Simulation summary

L12 LaSn3 (Pm-3m), +2.25% uniaxial strain along [001] / DFT (LDA) / lowest ω_opt(Γ) (< 0 if imaginary): 44.57 1/cm
Ag4Bi3Sb (P-6m2) / MACE-MPA-0 (machine-learned potential) / lowest ω_opt(Γ) (< 0 if imaginary): 33.60 1/cm